Simulation summary

A neutral missing Pt atom (next to 6 Cu and 6 Pt) in Pt3Cu2 [P4/m] (30-atom simulation cell) was studied in HSE06, where its average DOS within approximately ±0.4 eV of the Fermi level equals 0.537 states/eV per atom.
Within OFR2, Mg2Co2Si [P4/mbm] is found to have an average DOS within approximately ±0.4 eV of the Fermi level of 0.587 states/eV per atom.
Pd12Ag3Cu [P4/mmm] was studied in r2SCAN+D3(BJ)-ATM, where its average DOS within approximately ±0.4 eV of the Fermi level equals 0.892 states/eV per atom.
A neutral missing Ni atom in Hf2TiNi4Si4 [Immm] (33-atom simulation cell) was studied in r2SCAN, where its average DOS within approximately ±0.4 eV of the Fermi level equals 0.399 states/eV per atom.